Computed values

Calculations on C$_{14}$H$_{17}$NO$_{5}$ (P2$_{1}$) with r2SCAN+rVV10 yield a mean Bader basin volume (C) of 9.0 Å³, a mean Bader basin volume (H) of 6.2 Å³, a mean Bader basin volume (O) of 16.5 Å³ and a mean Bader basin volume (N) of 6.7 Å³.
With r2SCAN meta-GGA, we obtain for Ni$_{6}$AlSi (P4/mmm) a width of hyperbolic range of 0.00 eV and a mean interband ε2 from 800 to 2500 nm of 58.
With r2SCAN meta-GGA, we obtain for La4Ag2GaAl (R-3m) a states at the Fermi level of 0.89 per eV per atom.
With r2SCAN meta-GGA, we obtain for Zr$_{3}$Co$_{2}$Pd (P4/mmm) a wavelength (dip in reflectance) of 450 nm and a reflectance (dip in reflectance) of 41 %.
Calculations on TaNb$_{2}$W$_{3}$ (P4/mmm) with r2SCAN meta-GGA yield a permittivity at 633 nm (ε1) of -4.4 and a permittivity at 633 nm (ε2) of 17.
Calculations on Hf$_{6}$GaP$_{2}$ (P$\bar{6}$2m) with r2SCAN meta-GGA (remark: metallic, and in good metals electrons carry most of the heat) yield a bulk over shear modulus of 1.72, a longitudinal sound speed of 4.66 km/s, a transverse sound speed of 2.67 km/s, a mean sound speed of 2.97 km/s, a Debye temperature of 334 K and a minimum lattice thermal conductivity of 0.80 W/(m K).
With r2SCAN+rVV10, we obtain for C$_{4}$H$_{8}$Br$_{4}$O$_{2}$Sn (Pbcn) an electrons per atom (filled shells, C 2p) of 2.8, a band centre from the valence band top (filled shells, C 2p) of -5.17 eV, an electrons per atom (filled shells, O 2p) of 4.5, a band centre from the valence band top (filled shells, O 2p) of -4.60 eV, an electrons per atom (filled shells, Br 4p) of 5.4 and a band centre from the valence band top (filled shells, Br 4p) of -1.03 eV.
Calculations on C$_{3}$H$_{7}$ClN$_{6}$ (C2/m) with HSE06 hybrid DFT yield a calculated least direct gap of 5.39 eV and a calculated band gap with spin-orbit coupling of 5.33 eV.
With r2SCAN meta-GGA, we obtain for InSbO4 (P21/c) an elastic constant (C11) of 283 GPa, an elastic constant (C12) of 130 GPa, an elastic constant (C13) of 95.4 GPa, an elastic constant (C22) of 301 GPa, an elastic constant (C23) of 118 GPa and an elastic constant (C33) of 334 GPa.
With r2SCAN+rVV10, we obtain for Au2SnS3 (Cmc21) an electron mass within layers of 0.44 m_e, an electron density of states mass of 0.93 m_e, an effective density of conduction states at 300 K of 2.3e+19 per cm³, a distance to the next conduction band of 0.21 eV, a hole mass of 0.87 m_e and a hole mass within layers of 0.86 m_e.
With r2SCAN meta-GGA, we obtain for Y$_{6}$Ru$_{2}$In (Immm) a mean Bader charge (Y) of 1.20 e, a mean Bader charge (Ru) of -2.51 e and a mean Bader charge (In) of -2.20 e.
Calculations on Y$_{10}$IrAl$_{3}$ (P6$_{3}$/mmc) with r2SCAN meta-GGA yield a states at the Fermi level per eV per atom of its element (Y 4d) of 0.94, a states at the Fermi level per eV per atom of its element (Ir 5d) of 0.13 and a states at the Fermi level per eV per atom of its element (Al 3p) of 0.47.
Calculations on CuNi$_{2}$Ge$_{4}$O$_{12}$ (P$\bar{1}$) with r2SCAN+U yield an electron density of states mass of 10 m_e, an effective density of conduction states at 300 K of 8.3e+20 per cm³, a distance to the next conduction band of its spin of 0.05 eV, a hole mass of 17 m_e, a hole density of states mass of 18 m_e and an effective density of valence states at 300 K of 1.9e+21 per cm³.
Calculations on Nb$_{2}$CuSi$_{2}$ (Immm) with r2SCAN meta-GGA yield an elastic constant (C11) of 302 GPa, an elastic constant (C12) of 150 GPa, an elastic constant (C13) of 126 GPa, an elastic constant (C22) of 299 GPa, an elastic constant (C23) of 123 GPa and an elastic constant (C33) of 384 GPa.
Calculations on K$_{2}$CuSbCl$_{6}$ (P1) with r2SCAN+rVV10 shifted to the HSE06 gap yield a refractive index at 589 nm (at 51° from a) of 1.95, a refractive index at 589 nm (at 50° from a) of 1.99 and a refractive index at 589 nm (at 36° from c) of 2.17.
With r2SCAN meta-GGA, we obtain for SrRu$_{2}$Al$_{2}$B (P4/mmm) a plasma frequency of 3.87 eV, a rms Fermi velocity of 5.13 ×10⁵ m/s, a resistivity times mean free path of 17.3 ×10⁻¹⁶ Ω m², a lowest plasma frequency of 3.74 eV, a highest plasma frequency of 3.93 eV and a resistivity times mean free path along best axis of 16.5 ×10⁻¹⁶ Ω m².
Calculations on LiTlP2O7 (P21) with r2SCAN shifted to the HSE06 gap yield a refractive index at 589 nm (at 33° from c) of 1.69, a refractive index at 589 nm (at 13° from a) of 1.71 and a refractive index at 589 nm (along b) of 1.73.
With r2SCAN+rVV10 shifted to the HSE06 gap, we obtain for CoGeOS (P2$_{1}$/m) a calculated onset above band gap of 0.31 eV, an onset of direct absorption at 10 per μm of 1.42 eV, a direct absorption at 589 nm of 33 per μm and an efficiency of an ideal solar cell 0.5 μm thick by direct absorption of 22.4 %.
With r2SCAN meta-GGA, we obtain for ScAuAl (P-62m) an absorption of a small sphere in water (400 to 700 nm) of 17 μm²/μm³ and an absorption of a small sphere in water (700 to 1350 nm) of 4.6 μm²/μm³.
With r2SCAN meta-GGA, we obtain for CsLaGe$_{2}$O$_{6}$ (C2/c) a volume of 16.7 Å³ per atom.
Calculations on C$_{15}$H$_{9}$I$_{2}$N (P$\bar{1}$) with r2SCAN+rVV10 shifted to the HSE06 gap yield a refractive index at long wavelengths of 1.96, an electronic permittivity of 3.83, a refractive index at 589 nm of 2.04, a birefringence at long wavelengths of 0.403, a birefringence at 589 nm of 0.480 and a Abbe number of 15.
Calculations on Zr3CoIr2Al3 (P-62m) with r2SCAN meta-GGA yield a states at Fermi level with spin-orbit coupling of 0.45 per eV per atom and a cohesive energy with spin-orbit coupling of 5.83 eV/atom.
Calculations on Ag$_{4}$ZnIn (P4/mmm) with r2SCAN meta-GGA yield a permittivity at 633 nm (ε1) of -13 and a permittivity at 633 nm (ε2) of 8.2.
With r2SCAN meta-GGA, we obtain for AgIn$_{2}$Sn (P$\bar{3}$m1) an electrons per atom (filled shells, Ag 4d) of 9.7, a band centre from the Fermi level (filled shells, Ag 4d) of -5.53 eV, an electrons per atom (filled shells, In 5s) of 1.3, a band centre from the Fermi level (filled shells, In 5s) of -5.08 eV, an electrons per atom (filled shells, In 5p) of 1.8 and a band centre from the Fermi level (filled shells, In 5p) of -3.22 eV.